Calculated properties

- ordered Rb₁.₅Na₀.₅WO₄ [P3̄m1, No. 164]: r2SCAN calculated smallest direct gap including spin–orbit coupling (SOC) 5.59 eV